First-principles data

1. Sr2PdAu4Sn3 [P-4m2]: r²SCAN interband ε_2 at 0.5 eV 62, interband ε_2 at 0.75 eV 36, interband ε_2 at 1 eV 24, interband ε_2 at 1.25 eV 16, interband ε_2 at 1.5 eV 16, interband ε_2 at 2 eV 16
2. Ba2SrIn2Sb4 [C2/m]: HSE06 computed E_g (with SOC) 0.00 eV
3. In2AlVO6 [R3]: r2SCAN+U K_0 193 GPa
4. Zr4Co3Ni [Pmm2]: r²SCAN ħω_p 3.17 eV, root-mean-square Fermi velocity 2.88 ×10⁵ m/s, electrical resistivity times electron MFP 15.5 ×10⁻¹⁶ Ω m², smallest principal plasma frequency 2.66 eV, largest intraband plasma frequency 3.75 eV, resistivity–mean free path product along the best axis 11.6 ×10⁻¹⁶ Ω m²
5. BeMnPaO5 [C2/c]: r2SCAN+U V/N 11.0 Å^3/atom
6. CdZn7Se8 [F-43m]: HSE06 computed E_g (with SOC) 2.08 eV
7. La3Cu2Si4 [C2/m]: r²SCAN mean atoms-in-molecules (AIM) basin volume for La 22.4 Å3, mean atoms-in-molecules (AIM) basin volume for Cu 16.3 Å3, mean atoms-in-molecules (AIM) basin volume for Si 22.0 Å3
8. Ra4ZrRu3O12 [R-3m]: r²SCAN V/N 14.7 Å^3/atom